{"compound": "bare W(110) against amorphous Si3N4 having 4.3 NH2 and 4.3 NH sites per nm²", "system": "initial uptake of bis(tert-butylimido)bis(dimethylamido)molybdenum after the inhibitor 3-hexyne (100 Pa; a full layer wherever it stays), under 10 Pa of precursor", "method": "transition-state theory on r2SCAN+rVV10 (no better than guessing on published processes)", "remark": "this method missed its lab check on sticking probabilities; first steps on ideal surfaces, not a film's selectivity; one patch of a glass that a learned potential made; the limits are for a further step that takes 1 s or no time; the slab has a lower form; this approach missed its lab check on selectivity; uptake on W(110) is rough", "lower limit of log10 of the uptake-rate ratio W(110)/Si3N4 at 150 °C": -46.0, "lower limit of log10 of the uptake-rate ratio W(110)/Si3N4 at 250 °C": -40.0, "lower limit of log10 of the uptake-rate ratio W(110)/Si3N4 at 350 °C": -35.9, "log10(uptake rate on W(110) / uptake rate on Si3N4) at 150 °C, upper limit": -44.0, "log10(uptake rate on W(110) / uptake rate on Si3N4) at 250 °C, upper limit": -35.9, "log10(uptake rate on W(110) / uptake rate on Si3N4) at 350 °C, upper limit": -30.4}